Simulation summary

At the RPBE//rev-vdW-DF2 level, CHOH on Rh(111) with 9.9 preadsorbed F atoms per nm² (supercell area of 1.01 nm²) (remark: the same calculation in rev-vdW-DF2 missed its lab check on clean surfaces) shows an E_form (ref. CH4(g), H2O(g), H2(g)) of 1.54 eV and an adsorption energy difference from the bare surface (positive if weaker) of -0.37 eV.

At the optB88-vdW//rev-vdW-DF2 level, CH3O on Ir(111) with 9.7 preadsorbed O atoms per nm² (supercell area of 1.03 nm²) (remark: the same calculation in rev-vdW-DF2 missed its lab check on clean surfaces; the layer rearranges into a higher form than its reference, and a lower one may exist; the search may have missed a lower arrangement of the layer) shows an E_form (ref. CH4(g), H2O(g), H2(g)) of 1.54 eV and an adsorption energy difference from the bare surface (positive if weaker) of 0.48 eV.